Simulation summary

amorphous SiO2 with 4.1×10¹⁴ OH/cm², reaction O-H* + Hf(MeCp)2Me(OMe) → O-Hf(MeCp)2Me* + MeOH (Hf(MeCp)2Me(OMe) = methoxo(methyl)bis(methylcyclopentadienyl)hafnium) at a full inhibitor layer of trimethoxy(propyl)silane (bound by Si(nPr)(OMe)3 + H* → SiC5H13O2* + CH4O; 2.8 per nm²), 1.45 nm² cell, gas at 10 Pa | transition-state theory on r2SCAN+rVV10 (remark: not checked against measurements; from a constrained structure, not a true saddle; one patch of a glass that a learned potential made; the final products' energy is unknown; the slab has a lower form; with estimated vibrations) | log10(r_net / s⁻¹) per site at 150 °C, competing reactions neglected: -47.2 | log10(r_net / s⁻¹) per site at 250 °C, competing reactions neglected: -39.1 | log10(r_net / s⁻¹) per site at 350 °C, competing reactions neglected: -33.6
non-crystalline Si3N4 with 4.3 surface NH2 and 4.3 surface NH per square nanometer, reaction N-H* + Hf(OiPr)4 → N-Hf(OiPr)3* + iPrOH (Hf(OiPr)4 = tetraisopropoxohafnium), 2.33 nm² cell, gas at 10 Pa | transition-state theory on rev-vdW-DF2//r2SCAN+rVV10 (remark: this method missed its lab check on sticking probabilities; its edge-sharing tetrahedra may be unusually reactive; one patch of a glass that a learned potential made; the slab has a lower form) | log10(r_net / s⁻¹) per site at 150 °C, competing reactions neglected: 3.9 | log10(r_net / s⁻¹) per site at 250 °C, competing reactions neglected: 2.5 | log10(r_net / s⁻¹) per site at 350 °C, competing reactions neglected: 1.1 | log10(r_net / s⁻¹) per site at 450 °C, competing reactions neglected: 0.1
bare Cu(111) surface, reaction [C4H10N]* + HfCl4 → Cl* + [C4H10N]HfCl3 at a full inhibitor layer of butylamine (bound by BuNH2 → C4H10N* + ½ H2; 6.1 per nm²), less one molecule per cell,, 1.48 nm² cell, gas at 10 Pa | transition-state theory on r2SCAN+rVV10 (remark: not checked against measurements; from a constrained structure, not a true saddle; the top may be a constrained point on the way into the layer; with estimated vibrations) | log10(r_net / s⁻¹) per site at 150 °C, competing reactions neglected: -1.8 | log10(r_net / s⁻¹) per site at 250 °C, competing reactions neglected: -1.4 | log10(r_net / s⁻¹) per site at 350 °C, competing reactions neglected: -1.2
bare Ru(0001) surface, reaction Ru(dmpd)2 → C14H21Ru* + H* (by C-H scission; Ru(dmpd)2 = bis(2,4-dimethylpentadienyl)ruthenium) at a full inhibitor layer of (dimethylamino)trimethylsilane (bound by SiMe3(NMe2) → SiC5H14N* + ½ H2; 1.9 per nm²), 1.57 nm² cell, gas at 10 Pa | transition-state theory on rev-vdW-DF2//r2SCAN+rVV10 (remark: not checked against measurements; an unconfirmed saddle; assumes that the H is carried off; the inhibitors move aside, over an unknown barrier; with estimated vibrations) | log10(r_net / s⁻¹) per site at 150 °C, competing reactions neglected: -11.4 | log10(r_net / s⁻¹) per site at 250 °C, competing reactions neglected: -9.8 | log10(r_net / s⁻¹) per site at 350 °C, competing reactions neglected: -8.6
amorphous MoO3 with 4.1 OH per nm² (a model of molybdenum's native oxide), reaction O-H* + MoCl5 → O-MoCl4* + HCl at a full inhibitor layer of ethanol (bound by EtOH + OH* → C2H5O* + H2O; 3.4 per nm²), 1.46 nm² cell, gas at 10 Pa | transition-state theory on rev-vdW-DF2//r2SCAN+rVV10 (remark: not checked against measurements; from a constrained structure, not a true saddle; one patch of a glass that a learned potential made; the products lie above the transition state; with estimated vibrations) | log10(r_net / s⁻¹) per site at 250 °C, competing reactions neglected: 2.0 | log10(r_net / s⁻¹) per site at 400 °C, competing reactions neglected: 1.4 | log10(r_net / s⁻¹) per site at 550 °C, competing reactions neglected: 1.2
hydroxylated m-ZrO2(-111) slab carrying 4.5 bridging OH per nm², reaction [C2H5O]* + HfCl4 → Cl* + [C2H5O]HfCl3 at a full inhibitor layer of ethanol (bound by EtOH + OH* → C2H5O* + H2O; 4.5 per nm²), less one molecule per cell,, 1.33 nm² cell, gas at 10 Pa | transition-state theory on optB88-vdW//r2SCAN+rVV10 (remark: not checked against measurements; no saddle was found; the products lie above the transition state; with estimated vibrations) | log10(r_net / s⁻¹) per site at 150 °C, competing reactions neglected: -9.6 | log10(r_net / s⁻¹) per site at 250 °C, competing reactions neglected: -4.1 | log10(r_net / s⁻¹) per site at 350 °C, competing reactions neglected: -0.4
bare Mo(110), reaction MoOF4 → MoF4* + O*, 1.12 nm² cell, gas at 10 Pa | transition-state theory on optB88-vdW//r2SCAN+rVV10 (remark: r2SCAN+rVV10 missed its lab check on sticking probabilities; a higher saddle may lie on the way; a lower path may exist; a structure isn't fully relaxed; with estimated vibrations) | log10(r_net / s⁻¹) per site at 150 °C, competing reactions neglected: 4.3 | log10(r_net / s⁻¹) per site at 250 °C, competing reactions neglected: 4.2 | log10(r_net / s⁻¹) per site at 350 °C, competing reactions neglected: 4.2 | log10(r_net / s⁻¹) per site at 450 °C, competing reactions neglected: 4.2
amorphous HfO2 with 6.7×10¹⁴ OH/cm², reaction O-H* + HfCp2Me2 → O-Hf(C5H5)2Me* + CH4 (HfCp2Me2 = bis(cyclopentadienyl)dimethylhafnium) at a full inhibitor layer of trimethoxy(propyl)silane (bound by Si(nPr)(OMe)3 + H* → SiC5H13O2* + CH4O; 2.5 per nm²), 1.19 nm² cell, gas at 10 Pa | transition-state theory on optB88-vdW//r2SCAN+rVV10 (remark: not checked against measurements; from a constrained structure, not a true saddle; one patch of a glass that a learned potential made; the final products' energy is unknown; with estimated vibrations) | log10(r_net / s⁻¹) per site at 150 °C, competing reactions neglected: -39.0 | log10(r_net / s⁻¹) per site at 250 °C, competing reactions neglected: -32.1 | log10(r_net / s⁻¹) per site at 350 °C, competing reactions neglected: -27.3